{"compound": "magnesium zirconium osmium carbide (MgZrOs2C4)", "space_group": "P4mm", "system": "+1% biaxial strain in the (110) plane", "method": "CHGNet 0.3.0 (machine-learned potential)", "strain-induced change in total energy [meV/atom]": 2.001, "average in-plane stress (σ_xx + σ_yy)/2 (tensile > 0) [GPa]": 2.649}
{"compound": "orthorhombic barium titanate", "system": "-1.2% biaxial strain in the (001) plane", "method": "PET-MAD-S 1.6 (machine-learned potential)", "strain-induced change in total energy [meV/atom]": 3.934, "average in-plane stress (σ_xx + σ_yy)/2 (tensile > 0) [GPa]": -4.152}
{"compound": "yttrium scandate", "space_group": "P2/m", "system": "-1% biaxial strain in the (001) plane", "method": "PET-OMAD-S+D3(BJ) (machine-learned potential)", "strain-induced change in total energy [meV/atom]": 1.063, "average in-plane stress (σ_xx + σ_yy)/2 (tensile > 0) [GPa]": -1.437}
{"compound": "LuScSi2O7", "space_group": "C2", "system": "+1.6% biaxial strain in the (010) plane, other dimensions held", "method": "PBE", "strain-induced change in total energy [meV/atom]": 6.932, "average in-plane stress (σ_xx + σ_yy)/2 (tensile > 0) [GPa]": 5.468}